Compound  Case  Theory  Remark  Isotropic hyperfine constant a(²⁵Mg) [MHz]  Anisotropic ²⁵Mg hyperfine coupling constant b (A∥ = a + 2b) [MHz]
magnesia  Na-N pair (Na$_{\mathrm{Mg}}$–N$_{\mathrm{O}}$), charge +3, spin 1/2, about C1 symmetry, nucleus: Mg with 5 O at 1.87 to 2.47 Å and 1 N at 1.96 Å, 1.96 Å from the atom with the most spin  PBEsol on HSE06 geometries  the isotropic part lacks core polarization  -8.14  -1.42